Calculated properties

Formula & Theory & Remark & Result \\
\hline
elementary step AlH(CH$_3$)F* → AlH(CH$_3$)* + F* at the Al/Ir-terminated (110) surface of IrAl & rev-vdW-DF2 & the saddle has no imaginary mode on a rigid slab & TS Al···F distance (bond cleavage) 3.26 Å; total net Bader charge of the adsorbed species in the TS geometry 0.19 e; zero-point energy contribution to the forward activation barrier -0.02 eV \\
reaction AlF* + H* → Al* + HF* on Al-terminated γ-TiAl(110) & rev-vdW-DF2 & the saddle has no imaginary mode on a rigid slab & TS Al···F distance (bond cleavage) 2.33 Å; TS F···H distance (bond formation) 0.98 Å; total net Bader charge of the adsorbed species in the TS geometry -0.37 e; zero-point energy contribution to the forward activation barrier 0.02 eV \\